According to HSE06, Hg_In (site 3 of 4) in AlGa2In4P7 (space group R3m, #160) (1 in 12) has an energy of substitution of 1.79 eV.
According to HSE06, Se substituting for Cl in CsMgTlCl6 (space group P312) (1 in 18) has an energy of substitution of 2.32 eV.
According to SevenNet-l3i5 (machine-learned potential), Hf substituting for Ti in Ti2Ni3Si4 (space group P21/c) (1 in 8) has an energy of substitution of -0.17 eV.
According to GAM, Mn_V (next to 8 V) in RuV7 (space group Im-3m, #229) (1 in 28) has an energy of substitution of 0.03 eV.
At the HSE06 level, Ge substituting for Al in Zr2VAl3 (space group R-3m) (1 in 12) shows an energy of substitution of -0.35 eV.
According to PBEsol, Sb_Se in ordered BaSe0.25Te0.75 (space group Cmmm, #65) (1 in 4) has an energy of substitution of 2.91 eV.
According to LDA, Ti substituting for Sc in Y4ScAs5 (space group I4/m) (1 in 4) (remark: doubtful: it includes the strain energy of another functional's geometry) has an energy of substitution of 1.44 eV.
According to HSE06, Co_Ru in RuMgAs (space group P4/nmm, #129) (1 in 8) has an energy of substitution of 0.97 eV.
At the r2SCAN level, Nb_Ti (next to 8 Al and 4 Ti) in Al2InTi3 (space group P4/mmm, #123) (1 in 12) shows an energy of substitution of 0.09 eV.
At the PET-OMat-S (machine-learned potential) level, Ga substituting for In (site 3 of 3) in In3N2P (space group Cmc21) (1 in 12) shows an energy of substitution of -0.39 eV.
According to r2SCAN+rVV10, Sn substituting for Al (site 3 of 6) in RuCu3Al6 (space group P3m1) (1 in 24) (remark: doubtful: it includes the strain energy of another functional's geometry) has an energy of substitution of 0.78 eV.
At the r2SCAN+SOC level, Cd_Zn (site 1 of 3) in Zn5Pd4Rh (space group P4/mmm, #123) (1 in 20) (remark: doubtful: it includes the strain energy of another functional's geometry) shows an energy of substitution of 0.59 eV.
According to LDA, Mg_Li in LiSb3O8 (space group P21/c, #14) (1 in 4) (remark: doubtful: it includes the strain energy of another functional's geometry) has an energy of substitution of -2.15 eV.
According to HSE06, S_P in Sr4PSe2 (space group Cmcm, #63) (1 in 6) has an energy of substitution of -0.95 eV.
At the PBEsol level, Co substituting for Cu in MgHfCu4 (space group F-43m) (1 in 16) shows an energy of substitution of 0.05 eV.
According to PBEsol, Ta_Nb in NbZr5CN5 (space group P4/mmm, #123) (1 in 4) has an energy of substitution of 0.21 eV.
At the PBEsol level, Cl_Te (site 2 of 2) in Pd3RhTe6 (space group R3, #146) (1 in 18) shows an energy of substitution of -0.16 eV.
At the SevenNet-0 (machine-learned potential) level, Br_Te (site 6 of 7) in VMo3SeTe7 (space group P3m1, #156) (1 in 21) (remark: doubtful: it includes the strain energy of another functional's geometry) shows an energy of substitution of -0.27 eV.
According to MS-PBEl, Br_Te (3-fold site) in Chevrel-phase Mo3Te4 (1 in 16) (remark: doubtful: it includes the strain energy of another functional's geometry) has an energy of substitution of -0.39 eV.
At the optB88-vdW level, Zr_Sc (site 3 of 3) in SnPt4Sc5 (space group P4/mmm, #123) (1 in 20) (remark: doubtful: it includes the strain energy of another functional's geometry) shows an energy of substitution of 0.58 eV.
At the PBEsol level, Ni_Cd in zinc-blende cadmium telluride (1 in 16) (remark: doubtful: the cell isn't fully relaxed) shows an energy of substitution of 1.54 eV.
According to PET-OMAD-S (machine-learned potential), Si_C in Nb3TiCN3 (space group Pm-3m, #221) (1 in 4) has an energy of substitution of 3.33 eV.
At the PBEsol level, P_N (site 4 of 4) in Nb5Ta3C4N4 (space group Cm, #8) (1 in 12) shows an energy of substitution of 2.87 eV.
According to optB86b-vdW, Hf_Sc (11-fold site) in RuSc6P2 (space group P31m, #157) (1 in 18) (remark: doubtful: it includes the strain energy of another functional's geometry) has an energy of substitution of 0.33 eV.